DFT results

| crystal | symmetry | case | functional | result |
|---|---|---|---|---|
| Cd3HgS3Se | P4/mmm, no. 123 | - | TM | density of electronic states g(E) within roughly 0.2 eV on either side of the Fermi level 0.127 states/eV per atom |
| Sn2GeTe6 | P-3m1, no. 164 | - | TPSS | density of electronic states g(E) within roughly 0.2 eV on either side of the Fermi level 0.600 states/eV per atom |
| ScNiGa | P-62m, no. 189 | [1-100] axis strained uniaxially by +3% | vdW-DF2 | density of electronic states g(E) within roughly 0.2 eV on either side of the Fermi level 0.774 states/eV per atom |
| Au3Al5 | Pmmm, no. 47 | - | LDA | density of electronic states g(E) within roughly 0.2 eV on either side of the Fermi level 0.332 states/eV per atom |
| Ba2CaTaO6 | C2/m, no. 12 | (001) in-plane biaxial strain of +1% | BLYP | density of electronic states g(E) within roughly 0.2 eV on either side of the Fermi level 0.932 states/eV per atom |
| PbHgSe2 | C2/m, no. 12 | - | WC | density of electronic states g(E) within roughly 0.2 eV on either side of the Fermi level 0.124 states/eV per atom |
| Ni4Ge | P-1, no. 2 | - | r²SCAN | density of electronic states g(E) within roughly 0.2 eV on either side of the Fermi level 1.053 states/eV per atom |
| PtNiSi | P4/nmm, no. 129 | - | TPSS | density of electronic states g(E) within roughly 0.2 eV on either side of the Fermi level 0.112 states/eV per atom |
| LaPdIn2Si | I4mm, no. 107 | - | LDA | density of electronic states g(E) within roughly 0.2 eV on either side of the Fermi level 0.311 states/eV per atom |
| Y2GaAl4Si | Amm2, no. 38 | (001) in-plane biaxial strain of -0.75% | r²SCAN | density of electronic states g(E) within roughly 0.2 eV on either side of the Fermi level 0.210 states/eV per atom; E_strain 0.579 meV per atom; average of the two in-plane principal stresses (tension taken as positive) -0.605 GPa |
| V2Cr2C3 | C2/m, no. 12 | - | r²SCAN | density of electronic states g(E) within roughly 0.2 eV on either side of the Fermi level 0.638 states/eV per atom |
| Ta4W5 | I4/mmm, no. 139 | - | optPBE-vdW | density of electronic states g(E) within roughly 0.2 eV on either side of the Fermi level 0.607 states/eV per atom |
| PuOs2Ge2 | I4/mmm | - | HSE06 | density of electronic states g(E) within roughly 0.2 eV on either side of the Fermi level 0.407 states/eV per atom; spin polarisation in the vicinity of the Fermi level 0.00 %; largest single-site spin moment (m_max) 4.984 μB |
| Po | P3_221, no. 154 | - | LDA | density of electronic states g(E) within roughly 0.2 eV on either side of the Fermi level 0.131 states/eV per atom |
| Sc4AuNi2Zn | R-3m, no. 166 | - | HSE06 | density of electronic states g(E) within roughly 0.2 eV on either side of the Fermi level 0.586 states/eV per atom |
| PdPt3In4 | Im-3m | - | HSE06 | density of electronic states g(E) within roughly 0.2 eV on either side of the Fermi level 0.289 states/eV per atom |